First-principles data

Sb2O3 (antimony(III) oxide) (C2/m) / r2SCAN+rVV10 / Sb–O nearest-neighbor distance 1.93 angstrom
Ba-Pd-Sn compound Ba2PdSn2 (C2/m) / DFT (r2SCAN) / Pd–Sn nearest-neighbor distance 2.72 angstrom / Ba–Pd nearest-neighbor distance 3.38 angstrom / Ba–Sn nearest-neighbor distance 3.48 angstrom
La-Co-Ga compound LaCo6Ga12 (R-3m) / DFT (r2SCAN) / Co–Ga nearest-neighbor distance 2.36 angstrom / La–Ga nearest-neighbor distance 3.23 angstrom
NaNbB4 (P6/mmm) / DFT (r2SCAN) / nearest-neighbour spacing d(B–B) 1.76 angstrom / Nb–B nearest-neighbor distance 2.43 angstrom / Na–B nearest-neighbor distance 2.79 angstrom
CuF2 (cupric fluoride) (Cmmm) / r2SCAN+U / Cu–F nearest-neighbor distance 1.85 angstrom
AuI3 (gold(III) iodide) (P-1) / r2SCAN+rVV10 / Au–I nearest-neighbor distance 2.63 angstrom
TlBa4SbO8 (Cmmm) / DFT (r2SCAN) / Sb–O nearest-neighbor distance 1.98 angstrom / Tl–O nearest-neighbor distance 2.14 angstrom / Ba–O nearest-neighbor distance 2.55 angstrom
rock-salt NdSe (Fm-3m) / r2SCAN+rVV10 / Nd–Se nearest-neighbor distance 2.97 angstrom
Hf2ZrNiPd3As4 (Pm) / DFT (r2SCAN) / Ni–As nearest-neighbor distance 2.40 angstrom / Pd–As nearest-neighbor distance 2.45 angstrom / Hf–As nearest-neighbor distance 2.63 angstrom / Zr–As nearest-neighbor distance 2.72 angstrom
silver uranium fluoride AgUF6 (R-3) / r2SCAN+U / U–F nearest-neighbor distance 2.09 angstrom / Ag–F nearest-neighbor distance 2.42 angstrom
La7BBr12 (R-3) / r2SCAN+rVV10 / La–B nearest-neighbor distance 2.73 angstrom / La–Br nearest-neighbor distance 3.02 angstrom
La-Rh-Ag compound La2RhAg (P2_1/m) / DFT (r2SCAN) / nearest-neighbour spacing d(Ag–Ag) 2.88 angstrom / La–Rh nearest-neighbor distance 2.91 angstrom
strontium yttrium telluride SrY4Te6 (Cmcm) / r2SCAN+rVV10 / Y–Te nearest-neighbor distance 3.00 angstrom / Sr–Te nearest-neighbor distance 3.26 angstrom
cesium rubidium neptunium oxide Cs2RbNp3O12 (R-3m) / DFT (r2SCAN) / Np–O nearest-neighbor distance 1.81 angstrom / Rb–O nearest-neighbor distance 2.99 angstrom / Cs–O nearest-neighbor distance 3.11 angstrom
Rb2RuTe3O12 (R-3m) / DFT (r2SCAN) / Te–O nearest-neighbor distance 1.89 angstrom / Ru–O nearest-neighbor distance 1.97 angstrom / Rb–O nearest-neighbor distance 3.01 angstrom
silver indium titanium telluride Ag3InTiTe4 (P-43m) / r2SCAN+rVV10 / Ti–Te nearest-neighbor distance 2.64 angstrom / Ag–Te nearest-neighbor distance 2.80 angstrom / In–Te nearest-neighbor distance 3.10 angstrom
Hf2CoSn2 (C2/m) / DFT (r2SCAN) / Co–Sn nearest-neighbor distance 2.54 angstrom / Hf–Co nearest-neighbor distance 2.67 angstrom
Ta-Ru-Pt compound Ta3Ru2Pt (Pmma) / DFT (r2SCAN) / Ta–Ru nearest-neighbor distance 2.66 angstrom / Ta–Pt nearest-neighbor distance 2.70 angstrom
Sc-Mg-Au compound Sc3MgAu4 (R-3m) / DFT (r2SCAN) / Sc–Au nearest-neighbor distance 2.85 angstrom / Mg–Au nearest-neighbor distance 2.93 angstrom
NiGeP3 (Cc) / DFT (r2SCAN) / nearest-neighbour spacing d(P–P) 2.21 angstrom / Ni–P nearest-neighbor distance 2.23 angstrom / Ni–Ge nearest-neighbor distance 2.38 angstrom
HfTi5Sn3 (P63/mcm) / DFT (r2SCAN) / Ti–Sn nearest-neighbor distance 2.73 angstrom / nearest-neighbour spacing d(Hf–Hf) 2.85 angstrom / nearest-neighbour spacing d(Ti–Ti) 2.85 angstrom
CaMgSnO4 (Imma) / DFT (r2SCAN) / Sn–O nearest-neighbor distance 2.04 angstrom / Mg–O nearest-neighbor distance 2.13 angstrom / Ca–O nearest-neighbor distance 2.19 angstrom
magnesium manganese antimonide MgMnSb (P4/nmm) / DFT (r2SCAN) / Mn–Sb nearest-neighbor distance 2.78 angstrom / Mg–Sb nearest-neighbor distance 2.89 angstrom
Cs2UNpS4 (P2/m) / r2SCAN+rVV10 / U–S nearest-neighbor distance 2.82 angstrom / Np–S nearest-neighbor distance 2.83 angstrom / Cs–S nearest-neighbor distance 3.48 angstrom
lanthanum ruthenium iodide La2Ru2I (P6_3/mmc) / r2SCAN+rVV10 / nearest-neighbour spacing d(Ru–Ru) 2.50 angstrom / La–Ru nearest-neighbor distance 3.06 angstrom / La–I nearest-neighbor distance 3.56 angstrom
BaCuAsS3 (Pbam) / DFT (r2SCAN) / As–S nearest-neighbor distance 2.26 angstrom / Cu–S nearest-neighbor distance 2.34 angstrom / Ba–S nearest-neighbor distance 3.08 angstrom
barium lanthanum silicide Ba5LaSi6 (Pnma) / DFT (r2SCAN) / nearest-neighbour spacing d(Si–Si) 2.40 angstrom / La–Si nearest-neighbor distance 3.18 angstrom / Ba–Si nearest-neighbor distance 3.38 angstrom
MgHfSn2 (R-3m) / DFT (r2SCAN) / Mg–Sn nearest-neighbor distance 3.04 angstrom / Hf–Sn nearest-neighbor distance 3.05 angstrom
Rb2Cd(SeO3)2 (R-3m) / DFT (r2SCAN) / Se–O nearest-neighbor distance 1.70 angstrom / Cd–O nearest-neighbor distance 2.33 angstrom / Rb–O nearest-neighbor distance 2.97 angstrom
uranium tungsten carbide UW4C4 (P4/m) / DFT (r2SCAN) / W–C nearest-neighbor distance 2.06 angstrom / U–C nearest-neighbor distance 2.53 angstrom
C14H15BrO4S (P-1) / r2SCAN+rVV10 / C–H nearest-neighbor distance 1.08 angstrom / C–O nearest-neighbor distance 1.21 angstrom / nearest-neighbour spacing d(C–C) 1.36 angstrom / O–S nearest-neighbor distance 1.50 angstrom / C–Br nearest-neighbor distance 1.91 angstrom
In11Sb3O24 (P1) / DFT (r2SCAN) / Sb–O nearest-neighbor distance 1.95 angstrom / In–O nearest-neighbor distance 2.05 angstrom